Computed values

According to HSE06+D3(BJ), V_W near the a-HfO<sub>2</sub>/1L-WSe<sub>2</sub> interface (3.2 Å from interface 2 on the monolayer WSe<sub>2</sub> side, 6-fold Se-coordinated site) (remark: one site in one model; the carrier is trapped on other atoms nearby; this method missed its lab check) has a one third of the trace of the 183W hyperfine tensor A, atom with the most spin, charge state -4 of -19.5 MHz.
According to HSE06+D3(BJ), a Se vacancy with added 2 H near the interface of amorphous Al2O3 on monolayer WSe2 (located in the single layer of WSe<sub>2</sub>, 1.6 Å off interface #1) (remark: one site in one model; this method missed its lab check) has a one third of the trace of the 183W hyperfine tensor A, atom with the most spin, charge state +1 of -2.0 MHz.